Computed values

crystal & system & method & remark & result \\
\hline
a regular O atom near the interface of amorphous HfO2 on amorphous InGaZnO4 & 5.6 Å into the amorphous HfO2 from interface 2, total charge +1, reaction: among the atoms of O-H, a step that breaks O-H and forms Zn-O, Hf-O, Hf-H and O-H & HSE06 + transition-state theory with a kT/h prefactor & one path at one site in one model; a more direct path may be much lower; not checked against measurements & log10(k_forward [s⁻¹]), ZPE included, at 125 °C 0.0; log10(k_forward [s⁻¹]), ZPE included, at 400 °C 5.5; log10(k_reverse [s⁻¹]) at 125 °C, incl. ZPE -5.4; log10(k_reverse [s⁻¹]) at 400 °C, incl. ZPE 2.3 \\
a-InGaZnO₄ obtained at a quenching rate of 3 K ps⁻¹ & O atom (bonded to 4 In; 3.39 Å from the defect) at an O vacancy (charge 0; the missing O was bonded to 1 In, 1 Ga and 1 Zn; nearest metals Ga at 1.5 Å, Zn at 1.8 Å, In at 1.8 Å, In at 3.4 Å and Zn at 3.4 Å) & HSE06 on r2SCAN geometries & such values missed their lab check; a learned potential made the glass; the sign means little, as η is near 1 & C_Q(¹⁷O) 1.90 MHz \\